{"compound": "additional palladium atom in the amorphous ZrB2 matrix", "system": "largest-void insertion with ionic relaxation, mean of the per-site values", "method": "r2SCAN", "remark": "a learned potential made the glass", "QTAIM charge of Pd at the equilibrium position [e]": -0.84, "VB(Pd), relaxed site [Å^3]": 17.7, "magnetic moment on Pd at its relaxed site [μ_B]": 0, "dNN of Pd at its relaxed site [Å]": 2.14}
{"compound": "cubic diamond (C)", "system": "complex formed by Be on a lattice site and Sn on a lattice site, charge -1, spin 1/2, about C3v symmetry, nucleus: C with 4 C at 1.52 to 1.57 Å and 1 Be at 2.06 Å, 2.06 Å from the atom with the most spin, mean of 3 alike", "method": "DD-PBE0 on HSE06 geometries", "isotropic ¹³C hyperfine coupling constant [MHz]": 22.2, "dipolar ¹³C hyperfine coupling constant T (A∥ = a_iso + 2T) [MHz]": 2.08, "Voronoi spin population of the atom [electrons]": 0.023}
{"compound": "Mg/Ge co-doped zinc-blende AlN (12.5% Mg and 12.5% Ge, as fractions of cation sites)", "system": "zero stress, one Al36Mg6Ge6N48 special quasirandom structure (SQS)", "method": "PBEsol", "remark": "the same calculation in HSE06 missed its lab check", "calculated band gap (counting any defect levels) [eV]": 2.38}
{"compound": "H/Si(001)-(2×1) with ε∥ = +3.0%", "system": "neutral N atom on Si's site, in-plane supercell area 2.51 nm²", "method": "HSE06-D3(BJ)//r²SCAN+rVV10", "remark": "r2SCAN+rVV10 missed its lab check; includes a rearrangement of the surface; the dopant has lost some of that site's bonds", "segregation energy from layer 9 to layer 2, negative if favorable [eV]": -1.16, "layer-9-to-layer-6 segregation energy, negative values favour segregation [eV]": -0.16}
{"compound": "(0001) face of wurtzite-structure ZnO after hydroxylation, carrying 5.6 OH bridges per nm²", "system": "Si atom (in Cl5Si2; bonded to 2 Cl and Si, and to O of the surface) of reacted Si2Cl6 (split into Cl5Si2 (on O) and Cl (on Zn)), adsorbed at a surface density of 0.92 × 10¹⁴ per cm²", "method": "PBEsol ΔSCF on r²SCAN+rVV10 geometries", "remark": "not checked against measurements; the slab has an unscreened polarization field; other products may be lower", "Si 2p3/2 binding energy shift relative to Si bonded to 3 Cl and Si in gas-phase Si2Cl6 [eV]": -3.50}
{"compound": "amorphous In-Ga-Zn oxide (In:Ga:Zn = 1:1:2)", "system": "O atom (bonded to 2 Ga and 1 Zn; 3.95 Å from the defect) at an O vacancy holding one H (charge +1; as H on metal; the missing O was bonded to 1 In, 1 Ga and 2 Zn; nearest metals Ga at 1.8 Å, Zn at 2.2 Å, In at 2.5 Å, Zn at 2.9 Å and Ga at 3.2 Å)", "method": "r2SCAN", "remark": "not checked against measurements; a learned potential made the glass; without the cell's charged background, about 0.2 eV higher per unit of positive charge; with the core hole its sign may differ", "ΔEB(O 1s, initial state) with respect to the pristine-film O average [eV]": 0.16, "initial-state contribution to the O 1s binding energy shift, referenced to the same atom with no defect present [eV]": -0.06}
{"compound": "Si dangling bond (O_3≡Si•) near the interface of nitrided SiO2 on Si-strained Si0.75Ge0.25(110)", "system": "6.1 Å into the amorphous SiO2 from interface 1, total charge +1, reaction: Si-H + H on an anion → bare Si + H2", "method": "r²SCAN + harmonic transition-state theory", "remark": "one path at one site in one model; only H's modes are counted; no tunnelling; the same calculation in HSE06 missed its lab check", "factor by which the forward reaction is faster with hydrogen than with deuterium at 125 °C": 3.1, "factor by which the forward reaction is faster with hydrogen than with deuterium at 400 °C": 2.1, "hydrogen/deuterium rate ratio of the back reaction at 125 °C": 1.6, "hydrogen/deuterium rate ratio of the back reaction at 400 °C": 1.7}
{"compound": "gas-phase ion-pair formation e⁻ + NbCl5(NMe3) → NbCl4(NMe3)⁺ + Cl⁻ + e⁻", "method": "ωB97M-V//ωB97X-D3(BJ)", "remark": "not checked against measurements", "thermodynamic energy threshold E_thr at 0 K [eV]": 6.33}
{"compound": "bare rutile SnO2(110)", "system": "ordered monolayer of the carboxylic acid C9H18O2 (R-COOH → RCOO* + H*, R = octyl, H* on a surface anion)", "method": "r²SCAN+rVV10 on rev-vdW-DF2 geometries", "remark": "this kind of calculation missed its lab check; sensitive to the slab's thickness; at one density or more, not every molecule is bonded to the surface; at one density or more, protons moved, so the layer isn't quite the equation's product", "coverage Γ of lowest E per molecule (tested at 2.33, 3.11 and 4.66) [molecules/nm²]": 2.33}
{"compound": "hydroxylated hexagonal La2O3(0001), with 10.0 OH per nm²", "system": "C atom (in C2H5Al; bonded to 2 H, C and Al) of the adsorbed product of the step O-H* + O-AlEt2* → (O)2AlEt* + C2H6 (earlier: AlEt3 monomer binds at O-H and loses Et as C2H6), coverage 0.83 per nm²", "method": "PBEsol ΔSCF on r²SCAN+rVV10 geometries", "remark": "its lab check passed, but had no case like this; one of several forms of this termination; the surface is metastable, as it has a lower form; the product may have lower forms; a little less sure, as it converged slowly", "C 1s BE (vs. E_vac of the adsorbate-free surface, one-point calibration to experiment) [eV]": 287.38}
{"compound": "alpha-quartz SiO2", "space_group": "P3221", "system": "Ga on Si's site next to interstitial Li, charge -1, spin 1/2, about C1 symmetry", "method": "PBEsol on HSE06 geometries", "remark": "this charge is never the stable one", "net spin magnetization summed over all Ga sites [electrons]": 0.41, "net spin magnetization summed over all Li sites [electrons]": 0.01, "net spin magnetization summed over all O sites [electrons]": 0.53, "net spin magnetization summed over all Si sites [electrons]": 0.06}
{"compound": "Si–O bond cleavage in Si(OSiH3)(OH)2-OSiH3 (a cluster model of SiO2) by H3PO4 in aqueous solution", "system": "extra explicit waters: 6, etchant: 1 M, mechanism: associative, path: alternative to the lowest found", "method": "ωB97M-V/C-PCM//B3LYP-D4", "remark": "this method missed its lab check", "free energy of activation ΔG_act (25 °C, max. rise from reactants or any prior minimum) [kJ/mol]": 91.4}